Computed values

Compound & Symmetry & System & Theory & Mean density of states in a window of roughly ±0.2 eV centred on EF [states/eV per atom] \\
\hline
AuAlH4 & Cmmm, #65 & lattice parameters set to AuGaH4 values & PBE & 0.015 \\